Computed values

r²SCAN on r²SCAN+rVV10 geometries gives a surface Co atom (bonded to 7 Si, and to Sn of the adsorbate; 0.3 Å below the adsorbate-free surface's top heavy atom) beside intact adsorbed Sn(NMe2)4 on adsorbate-free CoSi2(111) cut to expose an intact Si-Co-Si sandwich layer (adsorption density 0.91 nm⁻²) (remark: partly dissociated, with a bond stretched by over 18%; at best metastable, as a reacted form is lower) a ground-state Bader charge of Co of -0.83 e and a q_Bader(Co) with the core hole (hole charge included) of -0.61 e.
HSE06 hybrid DFT predicts that O interstitial in amorphous In-Ga-Zn-O (In:Ga:Zn = 1:3:2) (mean across sites) (remark: a learned potential made the glass; not checked against measurements, and a related check on crystals missed) has a (0/2-) CTL above the VBM of 1.54 eV.
r²SCAN+rVV10 on r²SCAN geometries gives one impact of a neutral 50 eV Ar atom on Si(100)-(2×1), with one Br on each dimer atom (incident along the normal, aimed at a point 0.1 Å from the highest atom, which is Br, on a line that passes 0.10 Å from Br 2.1 Å above the top and 0.70 Å from Si at the top, slab at 0 K, at the moment of the greatest force on the projectile) (remark: not checked against measurements; one trajectory, not a mean) an E_pot relative to the resting slab plus the isolated projectile of 34.82 eV.
HSE06 hybrid DFT predicts that the point defect Sc(Si) in 4H-carborundum (most stable configuration of each charge state) (remark: not checked against measurements) has a lowest eigenvalue of the elastic dipole tensor in charge state 0 (positive for lattice expansion) of 9.9 eV, an intermediate principal elastic dipole component, charge 0 (sign convention: positive = expansive) of 14.7 eV and an elastic dipole tensor, max. principal value (q = 0, > 0 for expansion) of 15.6 eV.
B2GP-PLYP-D3(BJ)//ωB97X-D3(BJ) predicts that the gas-phase dipolar dissociation e⁻ + AlBr3(C2H4) → AlBr3⁻ + C2H4⁺ + e⁻ (remark: not checked against measurements) has a thermochemical threshold at 0 K of 9.28 eV.
HSE06 on r²SCAN geometries predicts that an O atom (bonded to 1 In, 1 Ga and 2 Zn; 3.01 Å from the defect) at an O vacancy (charge 0; the missing O was bonded to 1 In, 1 Ga and 1 Zn; nearest metals Ga at 1.4 Å, In at 1.8 Å, Zn at 2.5 Å, In at 3.5 Å and In at 3.5 Å) in a-InGaZnO (In:Ga:Zn = 1:1:4) (remark: such values missed their lab check; a learned potential made the glass) has a ¹⁷O quadrupole coupling C_Q (eQV_zz/h) of 2.08 MHz.
DFT (PBEsol) gives BaPt2Ga2 [P21/c] (r2SCAN structure, axes b < c < a) a resistivity-mean free path product ρλ in the constant-λ approximation (from the orientationally averaged conductivity) of 29.5 ×10⁻¹⁶ Ω m².
r²SCAN on HSE06 geometries predicts that the point defect P(O) in beta-gallia [C2/m, monoclinic] (charge 0, spin 1/2, on the O site with 3 Ga at a mean 1.91 Å, about Cs symmetry, nucleus: P with 3 Ga at 2.20 to 2.28 Å, part of the defect and with the most spin) (remark: this charge is never the stable one; the isotropic part lacks core polarization) has an isotropic component of the phosphorus-31 hyperfine tensor of 446 MHz and a b(³¹P) (A∥ = a + 2b) of 241 MHz.
r²SCAN ΔSCF on HSE06 geometries gives an O atom (bonded to 2 Si at 1.59 to 1.65 Å with an angle of 157°; 2.5 Å from the defect's centre; at the Si/SiO2 interface at the channel's upper face) at interstitial H (charge +1; 0.7 Å into the Si from the Si/SiO2 interface at the channel's upper face) in a stack of HfO2/SiO2 on Si(001) (remark: atoms' shifts narrowly missed their lab check; one small model of the interface) an O 1s core-level shift (CLS) referenced to the mean binding energy within the a-SiO2 on the channel's upper side in the absence of the defect of -0.19 eV.
CCSD(T)//ωB97X-D3(BJ) gives the electron-attachment-induced fragmentation of vapor-phase YCl3(CO) into YCl2(CO)⁻ and neutral Cl (remark: not checked against measurements) a thermochemical threshold at 0 K of 3.89 eV.
ωB97M-V//ωB97X-D3(BJ) gives gaseous TaH2Cl (name: chlorodihydridotantalum) (remark: a ground state's spin is unsure) an E(anion//anion) − E(anion//neutral) of -0.13 eV.
HSE06 hybrid DFT gives Si on Hf's site in HfSiO4 [I41/amd] (charge +1, spin 1/2, about C1 symmetry, nucleus: Si with 5 O at 1.74 to 1.87 Å and 1 Si at 2.54 Å, part of the defect, 3.05 Å from the atom with the most spin) (remark: a lower, rearranged state exists; the isotropic part lacks core polarization) a ²⁹Si isotropic hyperfine coupling constant of 0.75 MHz and a ²⁹Si anisotropic HFCC A_aniso (A∥ = A_iso + 2A_aniso) of -0.39 MHz.
ωB97M-V//ωB97X-D3(BJ) predicts that the electron-attachment-induced fragmentation of vapor-phase CHFCl2 into CHFCl⁻ and neutral Cl (remark: not checked against measurements) has a thermochemical threshold at 0 K of 2.30 eV.
scalar-relativistic LDA gives the Ga + Rh system (two neutral atoms in free space) (zero of energy at infinitely separated atoms, lowest electronic state obtained) (remark: not checked against measurements) an interaction energy ΔE_int at 0.3 Å of 8731.4 eV, an interaction energy ΔE_int at 0.35 Å of 5846.3 eV, an interaction energy ΔE_int at 0.4 Å of 4054.7 eV, an interaction energy ΔE_int at 0.45 Å of 2922.7 eV, an interaction energy ΔE_int at 0.5 Å of 2113.7 eV and an interaction energy ΔE_int at 0.6 Å of 1102.0 eV.
PBE0-D3(BJ) predicts that gaseous InMe2(acac) (acac: acetylacetonato) has a d(In-C), centre to ligand of 2.140 Å, a d(In-O), centre to ligand of 2.169 Å, an intrinsic atomic orbital charge on the central In of 1.12 e and a net Bader charge on the In center of 1.48 e.
harmonic transition-state theory on RPBE//rev-vdW-DF2 gives the reaction Ti(CH3NCH2)(N(CH3)2)3* → Ti(N(CH3)2)3* + CH3NCH2* on Si-terminated TiSi(210) (axes b < c < a) (remark: the barrier may be too low, as DFT didn't follow the whole path) a 200 °C forward rate constant, log10(k/s⁻¹) of 13.0, a 300 °C forward rate constant, log10(k/s⁻¹) of 13.1, a 400 °C forward rate constant, log10(k/s⁻¹) of 13.1 and a common logarithm of the rate constant of the back reaction in s⁻¹ per site, at 300 °C and unit coverages of 2.5.
RPBE on r²SCAN+rVV10 geometries predicts that an MFM capacitor of tetragonal (P4mm) BaTiO3 (001) with its TiC(001) top and bottom electrodes shorted (16 cation planes thick, ending in TiO2 below and BaO above, rock-salt TiC strained to fit the film, abrupt single-domain model, at the top electrode) (remark: the same calculation in r2SCAN+rVV10 missed its lab check; the electrode is strained by up to 8.2%; a band edge may be pinned at the Fermi level; sensitive to the k-mesh; carriers spilled into the film in r2SCAN+rVV10, so barriers and fields reflect a pinned band edge, not the interface; includes any change in the interface's bonding) has a change in electron Schottky barrier height on polarization reversal (P away from minus toward the electrode) of -0.40 eV.
DFT-LDA predicts that wurtzite-structure AlN with 25% of its cation sites occupied by Sc ((0001) film, ε_xx = ε_yy = -1%, single SQS cell (Al36Sc12N48)) (remark: the same calculation in r2SCAN+rVV10 missed its lab check) has a k_t^2 of 14.5 %.
r2SCAN meta-GGA predicts that an In atom (neighbours O at 2.09, 2.12, 2.16, 2.24 and 2.27 Å; nearest metal Ga at 2.87 Å; 3.78 Å from the defect) at an O vacancy (charge +1; the missing O was bonded to 2 Ga and 1 Zn; nearest metals Ga at 1.7 Å, Ga at 1.7 Å, Zn at 2.0 Å, Zn at 3.1 Å and Zn at 3.5 Å) in a-InGaZnO (In:Ga:Zn = 1:3:6) (remark: a learned potential made the glass; this form is never the stable one in HSE06) has a s-orbital spin population in the atom's PAW sphere of 0.004 electrons, a n_p↑ − n_p↓ within the atomic PAW sphere of 0.002 electrons and a d-orbital spin population in the atom's PAW sphere of 0.000 electrons.
ωB97M-V/SMD//B3LYP-D4 gives transition state 2 of the aqueous-phase In(OH)2(H2O)-SbH2 + HBr reaction (In–Sb scission, cluster model of InSb) (3 further explicit waters, etchant at 1 mol/L, its parts already together, direct path with no adduct; at this point: In-Br forms and In-Sb breaks) an In-Sb Wiberg bond order (bond to the leaving group) of 0.59, an IAO charge on the central In atom of 1.36 e, a q_IAO(leaving Sb) of 0.58 e and a Wiberg bond index (WBI) for the incipient In–Br bond of 0.18.
RPBE//PBE0-D3(BJ) gives the gas-phase reaction WH2Cp2 → WHCp2 + H (remark: not checked against measurements) a molar reaction enthalpy at 298 K of 285.2 kJ mol⁻¹.
r2SCAN meta-GGA gives [100](011) slip in tungsten silicide [I4/mmm, tetragonal] (interplanar spacing at the slip plane 0.99 Å, 2% biaxial compressive strain in the slip plane) (remark: not checked against measurements) an unstable stacking fault energy γ_usf with relaxation only normal to the slip plane of 2274 mJ/m², a fractional slip displacement at the energy maximum, relaxed only along the plane normal of 0.5 and an ideal shear strength (atoms relaxed only normal to the slip plane) of 26.11 GPa.
rev-vdW-DF2 gives the surface reaction SiI* + H* → HI* + Si* on the Co/Si-terminated CoSi(100) surface (remark: not checked against measurements) an energy of reaction with all species adsorbed separately of 1.19 eV.
r2SCAN meta-GGA predicts that the (Ge(Si) + C(Si)) complex in α-quartz silicon(IV) oxide [P3221, trigonal] (charge 0, C1 symmetry, local vibrational mode: the 4th highest of 5, in a phonon gap) (remark: its lab check passed, but had no case like this) has a harmonic vibrational frequency shift on substituting ¹³C for the defect's ¹²C of -9.7 cm⁻¹.